Simulation summary

OFR2 predicts that MoRu3Al2 [P4/mmm] has a calculated band gap E$_{g}$ of 0.00 eV. GGA-PBEsol gives the orthorhombic AlFe$_{6}$Si$_{5}$(001) surface [Immm, no. 71] (film 11.7 angstroms in thickness) a surface energy of 2.34 J/m2.